DFT results

Compound & Symmetry & Case & Theory & Result \\
\hline
ordered Hf$_{0.25}$Ti$_{0.75}$O$_2$ & Cmmm & uniaxial [010] strain of -0.75% & PBEsol & V/N 10.8 Å³ per atom \\
Cl$_3$Gd$_4$NSe$_3$ & P6$_3$mc & - & PBE+U & net spin moment 0.00 μB per atom \\
ordered Ga$_{0.5}$Al$_{0.5}$Sb & Cm & - & HSE06@PBE & computed VBM–CBM gap 1.15 eV \\
RuB2 & Pmmn & +1% uniaxial strain along [001] & PBEsol & D(E) averaged from about 0.2 eV below to about 0.2 eV above E$_F$ 0.218 states/eV per atom; strain-induced change in total energy 1.877 meV per atom; uniaxial stress (+ tensile, − compressive) 6.623 GPa \\
NiSi & Pmmn & -2.4% uniaxial strain along [010] & LDA & D(E) averaged from about 0.2 eV below to about 0.2 eV above E$_F$ 0.283 states/eV per atom; average Fermi velocity 5.759 10⁵ m/s \\
AgCrP$_2$Se$_6$ & - & ultrathin sheet & r²SCAN & ionization potential (IP) 5.61 eV \\
ordered Ta$_{0.5}$Nb$_{0.5}$C & P$\bar{6}$m2 & -2.4% (0001) biaxial strain & PW91 & D(E) averaged from about 0.2 eV below to about 0.2 eV above E$_F$ 0.775 states/eV per atom; average Fermi velocity 3.560 10⁵ m/s; strain-induced change in total energy 27.03 meV per atom; average in-plane normal stress (+ tensile, − compressive) -15.52 GPa \\
vacancy-ordered double perovskite Cs$_2$I$_6$Te & - & +2% uniaxial deformation along [111], cell otherwise fixed & LDA & strain-induced change in total energy 1.404 meV per atom; uniaxial stress (+ tensile, − compressive) 0.572 GPa \\
S$_3$SeSnZr & P3m1 & - & optB86b-vdW & computed minimum direct band gap 1.077 eV \\
CdMnTe$_2$ & Cmmm & -1% (100) biaxial strain & PBE & maximum first-shell Mn–neighbour separation r$_{max}$ 2.968 angstrom; (100) out-of-plane strain 0.786 % \\
Heusler InMgPd$_2$ & - & - & LDA & computed VBM–CBM gap 0.00 eV \\
Bi$_2$In$_5$Sb$_3$ & R3m & - & PBE & heat of formation -0.07 eV atom⁻¹ \\